Ge4S2TeSe (space group Pm), (1,1) superlattice
functional: LAK
remark: doubtful: the gap is so narrow that the bands may be inverted
conduction-band effective mass: 0.20 mₑ

CdPb3Se2S2 (space group R3m), (2,2) superlattice
functional: PBE
conduction-band effective mass: 0.14 mₑ

SnMg2GeO6 (space group Cm), (1,1) superlattice
functional: SevenNet-l3i5 (machine-learned potential)
compression modulus: 106 GPa

Lu2PBi (space group R-3m)
functional: revPBE
remark: doubtful: it includes the strain energy of another functional's geometry
E_form: -1.05 eV per atom

magnesium dichloride (MgCl2), 2D sheet, parallel bilayer, Cl-on-Mg stacking
functional: PBE+D4
ionisation energy: 8.20 eV

ZrS2, sheet
functional: HSEsol
conduction band minimum below the vacuum level: 5.14 eV

PbSrPI, 2D sheet, 180°-twisted bilayer, Pb-on-Sr stacking
functional: rev-vdW-DF2
remark: doubtful
E_vac − E_F: 6.16 eV

Cd3ZnS2Te2 (space group Pm)
functional: PBE
avg. distance from Te to its 4 NNs: 2.783 Å

AuCu2Ag (space group P3m1)
functional: LAK
DOS near E_F (about ±0.4 eV): 0.273 states/eV per atom

CsSnP (space group P63mc)
functional: LDA
conduction-band effective mass: 0.21 mₑ

cadmium(II) bromide (CdBr2), 2D sheet, bilayer, 180° twist, Br on top of Br
functional: PBE+D3(BJ)
bilayer E_bind per unit area: 0.130 J m⁻²

Zn2Cd2S2TeSe (space group Fmm2), 1 + 1 superlattice
functional: PBEsol
conduction-band effective mass: 0.09 mₑ

Si6GeCSn4 (space group P-4m2), (1,1) superlattice
functional: PET-OMAD-S (machine-learned potential)
volume per atom: 22.4 Å³ per atom

Al2YLaO6 (space group R32), (1,1) superlattice
functional: BLYP
volume per atom: 11.3 Å³ per atom

NbW3 (space group R-3m)
functional: PW91
DOS near E_F (about ±0.4 eV): 0.427 states/eV per atom

ZnCd2Se3 (space group P3m1)
functional: rSCAN
remark: doubtful: it includes the strain energy of another functional's geometry
E_form: -0.75 eV per atom